1. Ba6BiSe4(130) slab (Cmcm), terminated by a half layer of BaBi over Ba: r2SCAN+rVV10 work function 2.34 eV
2. Sr2Ca(PO4)2(10-11) slab (R-3m), terminated by a half layer of Ca over Sr, from the bulk band edges: HSE ionization energy 6.02 eV
3. VRuAs (F-43m), carbon-for-arsenic substitution (C_As), in the growth environment that most promotes this defect: r2SCAN with HSE06 band edges (remark: further charges may be stable) formation energy for EF in the middle of the band gap 4.57 eV
4. KPt2S3 (R-3m), fluorine-for-sulfur substitution (F_S): r2SCAN with HSE06 band edges donor level (1+/0) above Ev 1.01 eV, donor ionization energy (1+/0) 1.10 eV, acceptor ionization energy (0/1−) 1.64 eV, acceptor level (0/1−) below Ec 0.48 eV
5. 2H-MoS2 (P63/mmc), Se on S's site next to a vacancy of Mo: HSE (remark: Se_S–v_Mo(-3) may not be converged; v_Mo(-3) may not be converged) binding energy Eb (n-type limit, EF = Ec, positive means attraction) 0.15 eV
6. Y2CuZn2 (C2/m), (20-1) surface, ending in Y2Zn over Zn: r²SCAN work function 2.85 eV
7. ZrRuRhAl(110) slab (F-43m), terminated by ZrRuRhAl over ZrRuRhAl: r²SCAN perpendicular relaxation of the outermost zirconium atoms away from the slab's central plane 0.07 angstrom, perpendicular relaxation of the outermost aluminum atoms away from the slab's central plane 0.00 angstrom, perpendicular relaxation of the outermost ruthenium atoms away from the slab's central plane -0.13 angstrom, perpendicular relaxation of the outermost rhodium atoms away from the slab's central plane -0.14 angstrom
8. SnGeS3 (P2_1/c), germanium-on-tin antisite (Ge_Sn), in the growth environment that most promotes this defect: r2SCAN+rVV10 with HSE06 band edges formation energy for EF in the middle of the band gap 0.20 eV
9. C (Fd-3m), B on C's site next to N on C's site: r²SCAN binding energy Eb (B_C (q = -1) + N_C (q = +1) → (B_C-N_C) (q = 0), positive means attraction) 2.20 eV, binding energy Eb (B_C (q = -1) + N_C (q = 0) → (B_C-N_C) (q = -1), positive means attraction) 0.92 eV
10. TiTaC2 (P4/mmm), neutral carbon vacancy (V_C), C-rich growth conditions, 1c site at fractional coordinates (0.5, 0.5, 0): r²SCAN ΔEf 0.66 eV
11. calcite-type MgCO3, oxygen vacancy (V_O): HSE double donor level (2+/1+) above Ev 2.24 eV, double donor level (2+/1+) below Ec 4.92 eV, donor level (1+/0) above Ev 2.86 eV, donor ionization energy (1+/0) 4.30 eV, acceptor ionization energy (0/1−) 6.38 eV, acceptor level (0/1−) below Ec 0.78 eV
12. ordered Cd0.8Zn0.2Se (R3m), zinc-on-cadmium antisite (Zn_Cd), 3a site at x = 0, y = 0, z = 0.2, growth conditions giving the lowest defect formation energy: r2SCAN+rVV10 with HSE06 band edges formation energy for EF in the middle of the band gap -0.02 eV
13. Sc2W3O12 (Pbcn), niobium-for-tungsten substitution (Nb_W), 8d site (0.14, 0.4, 0.38): DD-RSH-CAM (remark: further charges may be stable) transition level (2+/1−) above Ev 3.09 eV, transition level (2+/1−) below Ec 5.17 eV
14. BaZn(CO3)F2(0001) slab (P6_3/m), terminated by ZnCO3 over F, from the bulk band edges: r²SCAN electron affinity 1.21 eV
15. Cu2ScGaO4 (P-3m1), Sc on Cu's site, in the growth that favours it most: r2SCAN with HSE06 band edges (remark: further charges may be stable) formation energy for EF in the middle of the band gap 4.39 eV
16. zincblende InP, tin-oxygen pair (Sn_In–O_P): HSE (remark: shallow levels aren't counted) highest charge state in which the defect is stable 2 e, lowest charge at which the defect is stable 0 e
17. BiRuO4(301) slab (C2/c), terminated by BiRuO4 over BiRuO4, from the bulk band edges: r²SCAN ionization energy 6.04 eV
18. ZnBeSe2(100) slab (Pna2_1), terminated by ZnBeSe2 over ZnBeSe2, from the bulk band edges: r²SCAN ionization energy 6.05 eV
19. monoclinic HfO2 (P21/c), Sc on Hf's site next to Sn on Hf's site: HSE binding energy Eb (EF = Ev + Eg/2, positive means attraction) 0.03 eV, binding energy Eb (n-type limit, EF = Ec, positive means attraction) -0.26 eV, binding energy Eb (neutral defects, positive means attraction) 0.02 eV
20. W10O29(100) slab (P2/m), terminated by WO over O, O and O: r²SCAN work function 6.27 eV
21. C3H8Cl5N2NaO2Os(100) slab (P-1), terminated by H over H, C (out of CHN), N (out of HNClO), Cl, C, HClO (out of HNClO), H, HN (out of CHN), C, NaOs and H: r2SCAN+rVV10 average surface stress (fxx + fyy)/2 (positive in tension) 0.0 N/m
22. tetragonal YNbO4(112) slab (I4_1/a), terminated by O over 2 O, from the bulk band edges: HSE ionization energy 8.45 eV
23. zincblende ZnTe, titanium interstitial migration, q=+1, unpaired electrons: 3: HSE (remark: this method missed its lab check) E_mig for diffusion in three dimensions 1.48 eV
24. Sr6CaZr(BO3)6 (R-3), Ho on Ca's site: r2SCAN with HSE06 band edges (remark: further charges may be stable; 4f levels left out) donor level (1+/0) above Ev 4.57 eV, donor ionization energy (1+/0) 1.51 eV
25. ordered CuAlTe0.5Se1.5 (C2), cobalt-for-copper substitution (Co_Cu): r2SCAN with HSE06 band edges (remark: further charges may be stable) donor level (1+/0) above Ev 0.91 eV, donor ionization energy (1+/0) 1.18 eV
26. AgAuIn2O4 (P-6m2), silver vacancy (V_Ag): HSE acceptor ionization energy (0/1−) 0.12 eV, acceptor level (0/1−) below Ec 0.61 eV
27. Mg2CdZnS4 (I-42m), self-trapped electron: r²SCAN (remark: no self-trapped carrier was found) self-trapping energy 0.00 eV
28. NbP (I41md), dilute Sb solute: r²SCAN (remark: it replaces P) heat of solution ΔH_sol at the solubility limit 1.20 eV, volume change 10.5 Å³ per solute atom
29. Ca4GeP4 (P42/nmc), Ge on Ca's site, in the growth that favours it most: r2SCAN with HSE06 band edges (remark: further charges may be stable) defect formation energy of the +2 charge state for EF at the valence band edge 0.77 eV, defect formation energy of the 0 charge state for EF at the valence band edge 1.68 eV
30. SrSnTeO6 (P312), tin-on-strontium antisite (Sn_Sr): r2SCAN with HSE06 band edges (remark: further charges may be stable) PL FWHM (300 K, electron capture, initial charge +2) 0.58 eV
31. Rh2O3(II)-type Al2O3, magnesium-for-aluminum substitution (Mg_Al): HSE (remark: further charges may be stable) donor level (1+/0) above Ev 0.58 eV, donor ionization energy (1+/0) 6.91 eV, acceptor ionization energy (0/1−) 0.94 eV, acceptor level (0/1−) below Ec 6.55 eV; vs measured: Al2O3 (phase not stated): defect level above the valence band = 0.7 eV (for Mg, acceptor on Al site, hole release energy); Al2O3 (sapphire, R-3c): defect level above the valence band = 0.7 eV (single crystal, for Mg, 220 to 300 K, acceptor, thermal energy to free trapped hole, compensated crystals after UV excitation, thermal recombination kinetics)
32. stibnite (Sb2S3), oxygen-for-sulfur substitution (O_S), Wyck. 4c, x/a = 0.2, y/b = 0.25, z/c = 0.31: r2SCAN+rVV10 with HSE06 band edges transition level (0/2−) above Ev 1.62 eV, transition level (0/2−) below Ec 0.20 eV